First-principles data

an O vacancy with added H near the interface of amorphous HfO2 on amorphous InGaZnO4, 5.7 Å into the amorphous HfO2 from interface 1
functional: r2SCAN meta-GGA
remark: one site in one model; a lower structure may be missing; the passivant doesn't stay bonded at the defect; includes a wider rearrangement of the stack; not checked against measurements
binding energy (positive if bound) relative to interstitial H 5.6 Å into the amorphous HfO2, Fermi level at the VBM of amorphous InGaZnO4: 0.25 eV
EB, positive when bound, relative to interstitial H 5.6 Å deep in amorphous HfO2, EF = E_CBM of amorphous InGaZnO4: 0.25 eV

an O vacancy with added H near the interface of amorphous HfO2 on amorphous In3GaZn2O8, 0.8 Å into the amorphous HfO2 from interface 1
functional: HSE06 hybrid DFT
remark: one site in one model; the defect moves or rebonds away from this site; a lower structure may be missing; the passivant doesn't stay bonded at the defect; not checked against measurements
binding energy (positive if bound) relative to interstitial H 5.6 Å into the amorphous HfO2, Fermi level at the VBM of amorphous In3GaZn2O8: -0.17 eV
hydrogen binding energy with respect to interstitial H 5.6 Å into amorphous HfO2 (positive = bound), Fermi level in the middle of the amorphous In3GaZn2O8 band gap: -0.17 eV
EB, positive when bound, relative to interstitial H 5.6 Å deep in amorphous HfO2, EF = E_CBM of amorphous In3GaZn2O8: -0.17 eV